compound & symmetry & case & functional & remark & formation energy [eV per atom] & experiment \\
\hline
HgS & No. 136 & - & r2SCAN-L & doubtful: it includes the strain energy of another functional's geometry & -0.13 & HgS (α (cinnabar), P3121): formation enthalpy = -58.2 kJ/mol (298 K) \\
Ba2Ag2Zn4GaPb & No. 5 & - & DFT (PBEsol) & - & -0.25 & - \\
CoCu2 & No. 139 & - & DFT (PBEsol) & - & 0.13 & - \\
Ru6Co6CuNi3 & No. 42 & - & PET-OMat-S (machine-learned potential) & - & 0.14 & - \\
VPd2NiGe2 & P21/m & - & hybrid DFT (HSE06) & doubtful: it includes the strain energy of another functional's geometry & -0.43 & - \\
Ti4N4SO & Cm & - & DFT (PBEsol) & - & -1.57 & - \\
Zr5Sc3Pb8 & No. 8 & - & SCAN & doubtful: it includes the strain energy of another functional's geometry & -0.36 & - \\
Ti2MoGe2Si4 & No. 21 & - & hybrid DFT (HSE06) & doubtful: it includes the strain energy of another functional's geometry & -0.48 & - \\
Pt3S2Te4 & - & 2D slab & DFT-LDA & doubtful: it includes the strain energy of another functional's geometry & -0.31 & - \\
B8C4Se3S & C2 & - & hybrid DFT (HSE06) & - & -0.03 & - \\
Rb2PdO2 & No. 36 & - & DFT (PBEsol) & - & -1.01 & - \\
In5GaAl2N2P6 & No. 8 & - & PET-OMAD-S (machine-learned potential) & - & -0.19 & - \\
CrB-type LaGa & Cmcm & - & r2SCAN+SOC & doubtful: it includes the strain energy of another functional's geometry & -0.70 & - \\
Si5Ge2CSn2 & No. 8 & - & DFT (r2SCAN) & - & 0.18 & - \\
Mg2HfPt3 & No. 164 & - & SevenNet-l3i5 (machine-learned potential) & - & -0.99 & - \\
CsTlO2 & No. 166 & - & hybrid DFT (HSE06) & - & -0.86 & - \\
Pb4Sn2Mg2Te7S & No. 1 & - & DFT (r2SCAN) & - & -0.58 & - \\
Ti2IrGe2 & No. 12 & - & r2SCAN+SOC & doubtful: it includes the strain energy of another functional's geometry & -0.64 & - \\
Ga4SiO8 & No. 12 & - & MACE-MPA-0 (machine-learned potential) & - & -2.17 & - \\
NaCuBrI & No. 156 & - & DFT (r2SCAN) & - & -1.01 & - \\
Fr3RbCuAg3 & No. 69 & - & hybrid DFT (HSE06) & - & 0.23 & - \\
BaS2O & No. 41 & - & DFT-LDA & doubtful: it includes the strain energy of another functional's geometry & -1.22 & - \\
SrCdH4F8 & No. 22 & - & DFT (r2SCAN) & - & -2.42 & - \\
Ta4Co3Ru5Al4 & P-43m & - & DFT (PBEsol) & - & -0.57 & - \\